{"formula": "YRh2", "sg": "Fd-3m", "case": "neutral B interstitial, 24-atom cell", "xc": "PBE", "average DOS within approximately ±0.4 eV of the Fermi level [states/eV per atom]": 0.705}
{"formula": "Sn2CGe", "sg": "P-4m2", "case": "Sb substituting for Ge, 1 in 8", "xc": "r²SCAN", "average DOS within approximately ±0.4 eV of the Fermi level [states/eV per atom]": 0.145}
{"formula": "rhombohedral Mn3SnN", "sg": "No. 166", "case": "P_N defect, 1/6 substitution", "xc": "r²SCAN", "average DOS within approximately ±0.4 eV of the Fermi level [states/eV per atom]": 0.431, "net spin magnetic moment per cell [μ_B]": 0.001, "largest atomic spin magnetic moment [μ_B]": 3.225}
{"formula": "Ti2WAl9", "sg": "P4/mmm", "case": "neutral W-on-Al antisite (site 3 of 4), 24-atom cell", "xc": "PBEsol", "average DOS within approximately ±0.4 eV of the Fermi level [states/eV per atom]": 0.594}
{"formula": "hexagonal molybdenum mononitride", "sg": "No. 194", "case": "W_Mo defect (site 1 of 2), 25% W doping", "xc": "LDA", "average DOS within approximately ±0.4 eV of the Fermi level [states/eV per atom]": 0.375}
{"formula": "tetragonal Ca2TiRuO6", "sg": "No. 123", "xc": "RPBE+U", "average DOS within approximately ±0.4 eV of the Fermi level [states/eV per atom]": 0.330}
{"formula": "cubic ordered Hf0.75Zr0.25N", "sg": "No. 221", "case": "C_N defect (next to 6 Hf), 6.25% C doping", "xc": "PBEsol", "average DOS within approximately ±0.4 eV of the Fermi level [states/eV per atom]": 0.301}
{"formula": "orthorhombic LaAu", "sg": "No. 63", "case": "(001) biaxial strain, ε_∥ = -0.5%", "xc": "LDA", "average DOS within approximately ±0.4 eV of the Fermi level [states/eV per atom]": 0.826}